First-principles data

PBE+D3 gives InS in Fm-3m an E_form of -0.50 eV per atom. As measured, InS (Pnnm) has a formation enthalpy of -138.1 kJ/mol (298.15 K).
PBEsol predicts that the lithium aluminum zirconium oxide LiAlZr₂O₆ in Pmm2 (remark: doubtful: it includes the strain energy of another functional's geometry) has an E_form of -2.89 eV per atom.
MACE-MPA-0 (machine-learned potential) predicts that TaNbTe8 in P422 has an E_form of -0.35 eV per atom.
r2SCAN gives the magnesium tin phosphide MgSnP₂ in R3m an E_form of -0.33 eV per atom.
LDA gives a 2D sheet of SnSSe (remark: doubtful: it includes the strain energy of another functional's geometry) an E_form of -0.37 eV per atom.
PBE gives hexagonal Ni₂In an E_form of -0.01 eV per atom.
SCAN predicts that a sheet of InGe2SbS5 (remark: doubtful: it includes the strain energy of another functional's geometry) has an E_form of -0.35 eV per atom.
LDA gives MgLaScO4 in I4mm an E_form of -3.37 eV per atom.